LAK on r2SCAN geometries predicts that an O atom (neighbours Ga at 1.89 Å (which has 5 O), Ga at 1.91 Å (5 O), Zn at 2.09 Å (4 O), Zn at 2.32 Å (5 O); 3.71 Å from the defect) at an O vacancy (charge +2; the missing O was bonded to 1 Ga and 3 Zn; nearest metals Ga at 2.1 Å, Zn at 2.7 Å, Zn at 2.8 Å, Zn at 2.9 Å and Ga at 3.2 Å) in non-crystalline Ga-Zn oxide of metal composition Ga:Zn = 1:1 (remark: such values missed their lab check; a learned potential made the glass; includes a lasting rearrangement of the glass; the sign means little, as η is near 1) has an electric quadrupole coupling constant C_Q of the O-17 nucleus of 4.77 MHz and an EFG asymmetry parameter η of 0.87.

LAK on r2SCAN geometries predicts that an O atom (bonded to 2 In and 1 Ga; 3.11 Å from the defect) at an O vacancy holding one H (charge -1; as H on metal; the missing O was bonded to 2 In and 1 Ga; nearest metals Ga at 1.7 Å, In at 1.8 Å, In at 2.2 Å, Ga at 3.1 Å and Ga at 3.4 Å) in amorphous 3:2:1 indium-gallium-zinc oxide (remark: such values missed their lab check; a learned potential made the glass; it may ionize in a larger cell; metals trap two of the electrons, and in HSE06 such forms are almost never as stable as charge +1) has an electric quadrupole coupling constant C_Q of the O-17 nucleus of 4.15 MHz.

HSE06 on r2SCAN geometries predicts that an O atom (bonded to 2 In and 1 Ga; 3.01 Å from the defect) at interstitial H (charge +1; as a hydroxyl; nearest metals Ga at 2.4 Å, Ga at 2.6 Å, In at 2.6 Å, Zn at 2.8 Å and In at 3.3 Å) in amorphous 1:4:1 indium-gallium-zinc oxide (remark: such values missed their lab check; a learned potential made the glass; includes a lasting rearrangement of the glass) has an electric quadrupole coupling constant C_Q of the O-17 nucleus of 6.24 MHz.

HSE06 on r2SCAN geometries predicts that an O atom (bonded to 3 Ga; 3.11 Å from the defect) at interstitial H (charge -1; as a hydroxyl; nearest metals Ga at 2.4 Å, Ga at 2.6 Å, Ga at 2.7 Å, Zn at 3.0 Å and Ga at 3.2 Å) in non-crystalline Ga-Zn oxide of metal composition Ga:Zn = 5:1 (remark: such values missed their lab check; a learned potential made the glass; metals trap two of the electrons) has an electric quadrupole coupling constant C_Q of the O-17 nucleus of 5.16 MHz.

DFT (r2SCAN) gives an O atom (bonded to 1 In and 2 Ga; 3.83 Å from the defect) at an O vacancy holding one H (charge +1; as H on metal; the missing O was bonded to 2 In and 2 Ga; nearest metals Ga at 1.9 Å, Ga at 2.2 Å, In at 2.4 Å, In at 2.4 Å and Zn at 3.5 Å) in amorphous 2:3:1 indium-gallium-zinc oxide (remark: such values missed their lab check; a learned potential made the glass) an electric quadrupole coupling constant C_Q of the O-17 nucleus of 5.87 MHz and an EFG asymmetry parameter η of 0.45.

DFT (r2SCAN) predicts that an O atom (bonded to 4 Ga; 3.25 Å from the defect) at an O vacancy holding one H (charge +1; as H on metal; the missing O was bonded to 1 In and 2 Ga; nearest metals Ga at 1.9 Å, In at 2.2 Å, Ga at 2.3 Å, Ga at 3.1 Å and Ga at 3.7 Å) in non-crystalline In-Ga oxide of metal composition In:Ga = 1:2 (remark: such values missed their lab check; a learned potential made the glass) has an electric quadrupole coupling constant C_Q of the O-17 nucleus of 2.80 MHz and an EFG asymmetry parameter η of 0.71.

LAK on r2SCAN geometries predicts that an O atom (bonded to 3 In and 1 Ga at 1.92 to 2.40 Å) in non-crystalline In-Ga oxide of metal composition In:Ga = 2:1 (defect-free, melt-quenched sample 6) (remark: such values missed their lab check; a learned potential made the glass) has an electric quadrupole coupling constant C_Q of the O-17 nucleus of 2.00 MHz.

DFT (r2SCAN) gives an O atom (neighbours Zn at 1.89 Å (which has 3 O), Zn at 1.98 Å (4 O), Zn at 2.13 Å (4 O), Zn at 2.15 Å (4 O); 1.61 Å from the defect) at an O vacancy (charge +2; the missing O was bonded to 4 Zn; nearest metals Zn at 1.9 Å, Zn at 1.9 Å, Zn at 2.1 Å, Zn at 2.3 Å and Zn at 3.4 Å) in non-crystalline In-Zn oxide of metal composition In:Zn = 1:5 (remark: such values missed their lab check; a learned potential made the glass; includes a lasting rearrangement of the glass) an electric quadrupole coupling constant C_Q of the O-17 nucleus of -2.65 MHz and an EFG asymmetry parameter η of 0.20.

HSE06 on r2SCAN geometries gives an O atom (bonded to 3 Ga; 3.09 Å from the defect) at an O vacancy (charge 0; the missing O was bonded to 3 Ga; nearest metals Ga at 1.5 Å, Ga at 1.7 Å, Ga at 1.9 Å, Ga at 3.6 Å and Ga at 3.6 Å) in non-crystalline In-Ga oxide of metal composition In:Ga = 1:5 (remark: such values missed their lab check; a learned potential made the glass) an electric quadrupole coupling constant C_Q of the O-17 nucleus of 6.49 MHz.